* gaseous Rh(NMe2)2, name: bis(dimethylamido)rhodium: binary-encounter-Bethe (BEB) theory on G0W0 levels//ωB97X-D3(BJ) (remark: not checked against measurements) electron-impact ionization rate constant (Maxwellian EEDF, Te = 2 eV) 1.7e-15 m³/s, electron-impact ionization rate constant (Maxwellian EEDF, Te = 3 eV) 9.5e-15 m³/s, electron-impact ionization rate constant (Maxwellian EEDF, Te = 5 eV) 4.7e-14 m³/s, electron-impact ionization rate constant (Maxwellian EEDF, Te = 10 eV) 2e-13 m³/s
* gaseous Si(OMe)3, name: trimethoxosilicon: binary-encounter-Bethe (BEB) theory on G0W0 levels//ωB97X-D3(BJ) (remark: not checked against measurements) electron-impact ionization rate constant (Maxwellian EEDF, Te = 2 eV) 4.2e-16 m³/s, electron-impact ionization rate constant (Maxwellian EEDF, Te = 3 eV) 3.1e-15 m³/s, electron-impact ionization rate constant (Maxwellian EEDF, Te = 5 eV) 2e-14 m³/s, electron-impact ionization rate constant (Maxwellian EEDF, Te = 10 eV) 1.1e-13 m³/s